DFT results

1. Ca2IrGaC6 (calcium iridium gallium carbide) (space group P-6m2): r2SCAN meta-GGA mean surface energy of the equilibrium shape 0.87 J/m², share of the equilibrium shape on its main form of face 62 %, flatness of the equilibrium shape 5.18, elongation of the equilibrium shape 1, formation energy of a 5 nm particle -0.155 eV per atom
2. Pt2Ba2BCl2 (space group I4/mmm), face: (0 0 1): r²SCAN+rVV10 mean surface energy of the equilibrium shape 0.54 J/m², share of the equilibrium shape on its main form of face 57 %, flatness of the equilibrium shape 2.78, elongation of the equilibrium shape 1, formation energy of a 5 nm particle -1.531 eV per atom, share of the equilibrium shape on {001} 57 %
3. NdCuO2 (neodymium copper oxide) (space group P6_3/mmc): r2SCAN meta-GGA mean surface energy of the equilibrium shape 0.89 J/m², share of the equilibrium shape on its main form of face 47 %, flatness of the equilibrium shape 1, elongation of the equilibrium shape 1.6, sphericity of the equilibrium shape 0.91, formation energy of a 5 nm particle -2.309 eV per atom
4. Li2Ni2O3 (lithium nickel oxide) (space group R-3m): r2SCAN meta-GGA mean surface energy of the equilibrium shape 0.73 J/m², share of the equilibrium shape on its main form of face 55 %, flatness of the equilibrium shape 2.19, elongation of the equilibrium shape 1, formation energy of a 5 nm particle -1.446 eV per atom
5. ErSF (space group P4/nmm): r2SCAN meta-GGA mean surface energy of the equilibrium shape 0.72 J/m², share of the equilibrium shape on its main form of face 52 %, flatness of the equilibrium shape 1.46, elongation of the equilibrium shape 1, sphericity of the equilibrium shape 0.89, formation energy of a 5 nm particle -3.268 eV per atom
6. Si2P2S (space group P4_2/mnm): r2SCAN meta-GGA mean surface energy of the equilibrium shape 0.55 J/m², share of the equilibrium shape on its main form of face 45 %, flatness of the equilibrium shape 1.34, elongation of the equilibrium shape 1, sphericity of the equilibrium shape 0.91, formation energy of a 5 nm particle -0.183 eV per atom
7. Si7P6S2 (space group P2/m): r2SCAN meta-GGA mean surface energy of the equilibrium shape 0.44 J/m², share of the equilibrium shape on its main form of face 37 %, flatness of the equilibrium shape 1.37, elongation of the equilibrium shape 2.2, sphericity of the equilibrium shape 0.80, formation energy of a 5 nm particle -0.145 eV per atom
8. Li2MgO2 (lithium magnesium oxide) (space group P-3m1), face: (0 0 1): r2SCAN meta-GGA mean surface energy of the equilibrium shape 0.75 J/m², share of the equilibrium shape on its main form of face 62 %, flatness of the equilibrium shape 1.66, elongation of the equilibrium shape 1, sphericity of the equilibrium shape 0.81, formation energy of a 5 nm particle -2.291 eV per atom
9. Ti2Hg2N (titanium mercury nitride) (space group P-3m1): r2SCAN meta-GGA mean surface energy of the equilibrium shape 1.11 J/m², share of the equilibrium shape on its main form of face 40 %, flatness of the equilibrium shape 1.23, elongation of the equilibrium shape 1, sphericity of the equilibrium shape 0.89, formation energy of a 5 nm particle -0.752 eV per atom
10. NiZrS2 (space group P3m1): r2SCAN meta-GGA mean surface energy of the equilibrium shape 0.63 J/m², share of the equilibrium shape on its main form of face 50 %, flatness of the equilibrium shape 1.3, elongation of the equilibrium shape 1, sphericity of the equilibrium shape 0.87, formation energy of a 5 nm particle -1.285 eV per atom
11. matlockite-type CaHCl, face: (0 0 1): r2SCAN meta-GGA mean surface energy of the equilibrium shape 0.28 J/m², share of the equilibrium shape on its main form of face 66 %, flatness of the equilibrium shape 4.14, elongation of the equilibrium shape 1, sphericity of the equilibrium shape 0.68, formation energy of a 5 nm particle -1.697 eV per atom
12. ZrSiSe (space group P4/nmm): r2SCAN meta-GGA mean surface energy of the equilibrium shape 0.38 J/m², share of the equilibrium shape on its main form of face 81 %, flatness of the equilibrium shape 8.76, elongation of the equilibrium shape 1, sphericity of the equilibrium shape 0.48
13. Th2TlCN (space group I-4m2): r2SCAN meta-GGA mean surface energy of the equilibrium shape 0.83 J/m², flatness of the equilibrium shape 1.91, elongation of the equilibrium shape 1, formation energy of a 5 nm particle -0.636 eV per atom
14. InHfS2 (indium hafnium sulfide) (space group R-3m): r2SCAN meta-GGA mean surface energy of the equilibrium shape 0.27 J/m², share of the equilibrium shape on its main form of face 47 %, flatness of the equilibrium shape 2.48, elongation of the equilibrium shape 1, formation energy of a 5 nm particle -1.238 eV per atom
15. Ca2PtGaC6 (space group P-6m2): r2SCAN meta-GGA mean surface energy of the equilibrium shape 0.92 J/m², share of the equilibrium shape on its main form of face 55 %, flatness of the equilibrium shape 4.36, elongation of the equilibrium shape 1, formation energy of a 5 nm particle -0.252 eV per atom
16. K2BaSnTe4 (potassium barium tin telluride) (space group I-42m), face: (0 0 1): r²SCAN+rVV10 mean surface energy of the equilibrium shape 0.39 J/m², share of the equilibrium shape on its main form of face 33 %, flatness of the equilibrium shape 1, elongation of the equilibrium shape 1.36, sphericity of the equilibrium shape 0.94, formation energy of a 5 nm particle -1.042 eV per atom